DFT results

| Crystal | Case | Method | Remark | Result |
|---|---|---|---|---|
| bare Ru(0001) surface | reaction Ru(C6H6)(chd) → C12H13Ru* + H* (by C-H scission; Ru(C6H6)(chd) = (benzene)(1,3-cyclohexadiene)ruthenium) at a full inhibitor layer of acetylacetone (enol) (bound by Hacac → C5H7O2* + ½ H2; 2.5 per nm²), 1.57 nm² cell | rev-vdW-DF2//r2SCAN+rVV10 | not checked against measurements; the inhibitors move aside, over an unknown barrier | reaction energy (from the separated reactants to the adsorbed products) 0.30 eV |
| surface reaction CHC(CH)N_ads → CHCCH_ads + N_ads on single-crystal Mo(111) | - | r2SCAN+rVV10//rev-vdW-DF2 | not checked against measurements | reaction energy (each species adsorbed separately) -0.60 eV |